Calculated properties

gaseous PtCl2(CO), name: carbonyldichloroplatinum by G0W0@ωB97X-D3(BJ)//ωB97X-D3(BJ) (remark: not checked against measurements) → negative of the energy of occupied level 7 relative to vacuum, counted from the highest, degenerate levels grouped 13.4 eV, negative of the energy of occupied level 8 relative to vacuum, counted from the highest, degenerate levels grouped 14.3 eV, negative of the energy of occupied level 9 relative to vacuum, counted from the highest, degenerate levels grouped 14.9 eV, negative of the energy of occupied level 10 relative to vacuum, counted from the highest, degenerate levels grouped 17.9 eV, negative of the energy of occupied level 11 relative to vacuum, counted from the highest, degenerate levels grouped 18.8 eV, negative of the energy of occupied level 12 relative to vacuum, counted from the highest, degenerate levels grouped 21.3 eV
gaseous Zr(OiPr), name: isopropoxozirconium by G0W0@ωB97X-D3(BJ)//ωB97X-D3(BJ) (remark: not checked against measurements) → negative of the energy of occupied level 7 relative to vacuum, counted from the highest, degenerate levels grouped 14.1 eV, negative of the energy of occupied level 8 relative to vacuum, counted from the highest, degenerate levels grouped 15.2 eV, negative of the energy of occupied level 9 relative to vacuum, counted from the highest, degenerate levels grouped 15.8 eV, negative of the energy of occupied level 10 relative to vacuum, counted from the highest, degenerate levels grouped 16.6 eV, negative of the energy of occupied level 11 relative to vacuum, counted from the highest, degenerate levels grouped 19.6 eV, negative of the energy of occupied level 12 relative to vacuum, counted from the highest, degenerate levels grouped 22.8 eV
gaseous Te2, name: ditellurium by G0W0@ωB97X-D3(BJ)//ωB97X-D3(BJ) (remark: not checked against measurements) → negative of the energy of occupied level 7 relative to vacuum, counted from the highest, degenerate levels grouped 17.7 eV, negative of the energy of occupied level 8 relative to vacuum, counted from the highest, degenerate levels grouped 20.3 eV, negative of the energy of occupied level 9 relative to vacuum, counted from the highest, degenerate levels grouped 21.1 eV
gaseous NbF5(NH3), name: amminepentafluoroniobium by G0W0@ωB97X-D3(BJ)//ωB97X-D3(BJ) (remark: not checked against measurements) → negative of the energy of occupied level 7 relative to vacuum, counted from the highest, degenerate levels grouped 16.8 eV, negative of the energy of occupied level 8 relative to vacuum, counted from the highest, degenerate levels grouped 17.3 eV, negative of the energy of occupied level 9 relative to vacuum, counted from the highest, degenerate levels grouped 19.0 eV, negative of the energy of occupied level 10 relative to vacuum, counted from the highest, degenerate levels grouped 30.0 eV, negative of the energy of occupied level 11 relative to vacuum, counted from the highest, degenerate levels grouped 35.3 eV, negative of the energy of occupied level 12 relative to vacuum, counted from the highest, degenerate levels grouped 36.3 eV
gaseous SiF2(OMe), name: difluoro(methoxo)silicon by G0W0@ωB97X-D3(BJ)//ωB97X-D3(BJ) (remark: not checked against measurements) → negative of the energy of occupied level 7 relative to vacuum, counted from the highest, degenerate levels grouped 16.0 eV, negative of the energy of occupied level 8 relative to vacuum, counted from the highest, degenerate levels grouped 16.5 eV, negative of the energy of occupied level 9 relative to vacuum, counted from the highest, degenerate levels grouped 16.5 eV, negative of the energy of occupied level 10 relative to vacuum, counted from the highest, degenerate levels grouped 16.7 eV, negative of the energy of occupied level 11 relative to vacuum, counted from the highest, degenerate levels grouped 17.0 eV, negative of the energy of occupied level 12 relative to vacuum, counted from the highest, degenerate levels grouped 17.7 eV
gaseous SbS, name: antimony monosulfide by G0W0@ωB97X-D3(BJ)//ωB97X-D3(BJ) (remark: not checked against measurements) → negative of the energy of occupied level 7 relative to vacuum, counted from the highest, degenerate levels grouped 16.5 eV, negative of the energy of occupied level 8 relative to vacuum, counted from the highest, degenerate levels grouped 21.6 eV
gaseous RuCpCl, name: chloro(cyclopentadienyl)ruthenium by G0W0@ωB97X-D3(BJ)//ωB97X-D3(BJ) (remark: not checked against measurements) → negative of the energy of occupied level 7 relative to vacuum, counted from the highest, degenerate levels grouped 13.9 eV, negative of the energy of occupied level 8 relative to vacuum, counted from the highest, degenerate levels grouped 14.1 eV, negative of the energy of occupied level 9 relative to vacuum, counted from the highest, degenerate levels grouped 15.0 eV, negative of the energy of occupied level 10 relative to vacuum, counted from the highest, degenerate levels grouped 18.6 eV, negative of the energy of occupied level 11 relative to vacuum, counted from the highest, degenerate levels grouped 19.0 eV, negative of the energy of occupied level 12 relative to vacuum, counted from the highest, degenerate levels grouped 23.3 eV
gaseous Ta(tBu)Cl4, name: (tert-butyl)tetrachlorotantalum by G0W0@ωB97X-D3(BJ)//ωB97X-D3(BJ) (remark: not checked against measurements) → negative of the energy of occupied level 7 relative to vacuum, counted from the highest, degenerate levels grouped 13.0 eV, negative of the energy of occupied level 8 relative to vacuum, counted from the highest, degenerate levels grouped 13.5 eV, negative of the energy of occupied level 9 relative to vacuum, counted from the highest, degenerate levels grouped 13.6 eV, negative of the energy of occupied level 10 relative to vacuum, counted from the highest, degenerate levels grouped 14.2 eV, negative of the energy of occupied level 11 relative to vacuum, counted from the highest, degenerate levels grouped 14.3 eV, negative of the energy of occupied level 12 relative to vacuum, counted from the highest, degenerate levels grouped 15.7 eV
gaseous AlCl(OiPr), name: chloro(isopropoxo)aluminium by G0W0@ωB97X-D3(BJ)//ωB97X-D3(BJ) (remark: not checked against measurements) → negative of the energy of occupied level 7 relative to vacuum, counted from the highest, degenerate levels grouped 14.3 eV, negative of the energy of occupied level 8 relative to vacuum, counted from the highest, degenerate levels grouped 14.5 eV, negative of the energy of occupied level 9 relative to vacuum, counted from the highest, degenerate levels grouped 15.0 eV, negative of the energy of occupied level 10 relative to vacuum, counted from the highest, degenerate levels grouped 16.0 eV, negative of the energy of occupied level 11 relative to vacuum, counted from the highest, degenerate levels grouped 16.5 eV, negative of the energy of occupied level 12 relative to vacuum, counted from the highest, degenerate levels grouped 19.8 eV
gaseous Pt(CO)2(py), name: dicarbonyl(pyridine)platinum by G0W0@ωB97X-D3(BJ)//ωB97X-D3(BJ) (remark: not checked against measurements) → negative of the energy of occupied level 7 relative to vacuum, counted from the highest, degenerate levels grouped 12.2 eV, negative of the energy of occupied level 8 relative to vacuum, counted from the highest, degenerate levels grouped 13.8 eV, negative of the energy of occupied level 9 relative to vacuum, counted from the highest, degenerate levels grouped 14.6 eV, negative of the energy of occupied level 10 relative to vacuum, counted from the highest, degenerate levels grouped 14.6 eV, negative of the energy of occupied level 11 relative to vacuum, counted from the highest, degenerate levels grouped 15.0 eV, negative of the energy of occupied level 12 relative to vacuum, counted from the highest, degenerate levels grouped 15.1 eV
gaseous S(OH)(OtBu), name: (tert-butoxo)(hydroxo)sulfur by G0W0@ωB97X-D3(BJ)//ωB97X-D3(BJ) → negative of the energy of occupied level 7 relative to vacuum, counted from the highest, degenerate levels grouped 13.9 eV, negative of the energy of occupied level 8 relative to vacuum, counted from the highest, degenerate levels grouped 14.7 eV, negative of the energy of occupied level 9 relative to vacuum, counted from the highest, degenerate levels grouped 14.8 eV, negative of the energy of occupied level 10 relative to vacuum, counted from the highest, degenerate levels grouped 15.9 eV, negative of the energy of occupied level 11 relative to vacuum, counted from the highest, degenerate levels grouped 17.3 eV, negative of the energy of occupied level 12 relative to vacuum, counted from the highest, degenerate levels grouped 19.0 eV
gaseous NiF, name: nickel monofluoride by G0W0@ωB97X-D3(BJ)//ωB97X-D3(BJ) (remark: not checked against measurements) → negative of the energy of occupied level 7 relative to vacuum, counted from the highest, degenerate levels grouped 13.0 eV, negative of the energy of occupied level 8 relative to vacuum, counted from the highest, degenerate levels grouped 13.4 eV, negative of the energy of occupied level 9 relative to vacuum, counted from the highest, degenerate levels grouped 33.0 eV